CHGNet 0.3.0 (machine-learned potential) predicts that Cu4InGa3O8 in P-3m1 (+2.25% shear strain between [11-20] and [0001]) has an energy relative to the unstrained cell of 0.310 meV/atom and a shear stress of 0.362 GPa.

LDA predicts that YGa2Al3N6 in P3m1 has a hole mass (harmonic mean over directions) of 0.898 m_e.

PBE gives ScInO₃ in P6₃/mmc a calculated band gap of 2.2 eV.

PBE predicts that Nb2Fe3Ge in P63/mmc has a lattice constant a of 4.871 Å and a lattice constant c of 8.010 Å.

PBEsol predicts that MnFeCo₂Ni₄ in Pmm2 has a lattice constant a of 3.477 Å, a lattice constant b of 3.491 Å, a lattice constant c of 6.991 Å, a density of 9.068 g/cm³ and a mean distance to the nearest neighbour of 2.451 Å.

PBEsol gives ilmenite-type MgSnO3 in R-3 a calculated band gap of 2.8 eV. Experimentally, MgSnO3 (phase not stated) has an optical gap of 3.38 eV (film, direct allowed, spray-deposited from 1:1 Mg:Sn solution, annealed at 500 C, Tauc plot).

PBE predicts that Co₃PdGeSi₃ in R3 (-2.4% uniaxial deformation along [0001]) has a volume of 12 Å³/atom.

PBEsol predicts that PbSi5C2Ge4 in Pm has a density of states within about 0.4 eV of the Fermi level of 0.228 states/eV per atom.

r²SCAN predicts that HfRu₂NiSi₄ in Pm (+0.5% uniaxial deformation along [001]) has a density of states within about 0.2 eV of the Fermi level of 0.295 states/eV per atom, an energy relative to the unstrained cell of 0.169 meV/atom and a uniaxial stress, positive in tension of 0.767 GPa.

PBE gives LiLaGeP₂ in Pmmm (keeping the LiLaSnP₂ lattice) a density of states within about 0.2 eV of the Fermi level of 0.325 states/eV per atom.

PBE gives WMo₄ in I4/m (biaxially strained by +1.5% in the (100) plane, cell otherwise fixed) a density of states within about 0.2 eV of the Fermi level of 0.577 states/eV per atom.

PBE+U predicts that Ni4MnGeO8 in F-43m has a net magnetic moment of 0.8 μB/atom.